DFT results

We ran DFT-r2SCAN on YAcPdSe3 (Cmcm) and found that its magnetization M is 0.0 μB per atom.